Computed values

1. SnHfSe4 [#65]: r2SCAN density of states within about 0.2 eV of the Fermi level 0.138 states/eV per atom
2. NbTaSiC3 [#156]: SCAN+rVV10 density of states within about 0.2 eV of the Fermi level 0.441 states/eV per atom
3. Sn2ZnLa [#129]: PBEsol+U+SOC density of states within about 0.2 eV of the Fermi level 0.435 states/eV per atom
4. HfPt2In [P4/mmm]: r2SCAN density of states within about 0.2 eV of the Fermi level 0.437 states/eV per atom, mean Fermi velocity 5.856 10⁵ m/s, Drude plasma energy (mean over directions) 5.001 eV, Drude plasma energy (in the basal plane) 5.157 eV, Drude plasma energy (along c) 4.673 eV, resistivity times mean free path, ρλ (mean over directions) 13.04 10⁻¹⁶ Ω m²
5. AlZr2N [#160]: PBEsol density of states within about 0.2 eV of the Fermi level 0.418 states/eV per atom, mean Fermi velocity 4.238 10⁵ m/s, Drude plasma energy (mean over directions) 3.776 eV, Drude plasma energy (in the basal plane) 4.080 eV, Drude plasma energy (along c) 3.081 eV, resistivity times mean free path, ρλ (mean over directions) 16.60 10⁻¹⁶ Ω m²
6. NiSbO2 [#20], +3% uniaxial strain along [100]: PBEsol density of states within about 0.2 eV of the Fermi level 0.198 states/eV per atom, spin polarisation near the Fermi level -71.27 %, largest spin moment on one atom 0.933 μB, energy relative to the unstrained cell 3.324 meV/atom, uniaxial stress, positive in tension 2.714 GPa
7. NiRuHfSc [#216]: HSE06 density of states within about 0.2 eV of the Fermi level 0.555 states/eV per atom, mean Fermi velocity 5.470 10⁵ m/s
8. TiZrTe4 [#10], +5.4% shear strain between [010] and [100]: rVV10 density of states within about 0.2 eV of the Fermi level 0.387 states/eV per atom, energy relative to the unstrained cell 4.247 meV/atom, shear stress 0.833 GPa
9. L12 GaFe3: HSE06 density of states within about 0.2 eV of the Fermi level 0.518 states/eV per atom, spin polarisation near the Fermi level -51.02 %, largest spin moment on one atom 2.929 μB [measured: GaFe3 (Fm-3m): ordered moment 1.5 μB (for Fe, 298 K, site A)]
10. InAg3 [#25]: WC (remark: doubtful: the k-mesh, or the interpolation on it, may be too coarse) density of states within about 0.2 eV of the Fermi level 0.287 states/eV per atom
11. RuTiNbC [#187]: r²SCAN+SOC density of states within about 0.2 eV of the Fermi level 0.566 states/eV per atom
12. CuAg [#194], on the lattice of SnCu: HSE06 density of states within about 0.2 eV of the Fermi level 0.240 states/eV per atom, mean Fermi velocity 9.777 10⁵ m/s
13. GaRuV [#107]: PBEsol density of states within about 0.2 eV of the Fermi level 0.503 states/eV per atom, mean Fermi velocity 3.328 10⁵ m/s, shear modulus (Hill average) 97.26 GPa, Young's modulus (Hill average) 253.5 GPa, elastic constant C11 330.6 GPa, elastic constant C12 149.3 GPa
14. Zn2Au2La [#139], +1% uniaxial strain along [001]: r2SCAN density of states within about 0.2 eV of the Fermi level 0.564 states/eV per atom
15. IrMo2Si3 [#123]: HSE06 density of states within about 0.2 eV of the Fermi level 0.513 states/eV per atom
16. ScTiCo4Al2 [P4/mmm]: PBEsol density of states within about 0.2 eV of the Fermi level 0.693 states/eV per atom, spin polarisation near the Fermi level 17.51 %, largest spin moment on one atom 0.110 μB